compound & space group & case & functional & remark & calculated band gap [eV] \\
\hline
LaFe2Ga & P6_3/mmc, hexagonal & FM spin arrangement & HSE06 & - & 0.0 \\
In3GaPAs3 & P3m1, trigonal & - & HSE06 & - & 0.6 \\
C4H7N3Se2 & P21/c & - & DD-RSH-CAM & doubtful: the cells may differ in a second way, such as a distortion that only some of them made, so their differences needn't come from the stated change & 3.0 \\
In8N7Sb & P-4m2 & - & HISS+SOC & doubtful: the gap is so narrow that the bands may be crossed or inverted & 0.1 \\
In7Te & Fm-3m, cubic & - & HSE12s+SOC & - & 0.0 \\
Al2SeSCl2 & Pm, monoclinic & -2.4% uniaxial strain parallel to [010] & GW (G0W0 from HSE06) & - & 5.8 \\
YAgSe2 & P-42_1m, tetragonal & - & HSE06 & - & 1.9 \\
In2SnS & I-42d, tetragonal & - & GAM & - & 0.0 \\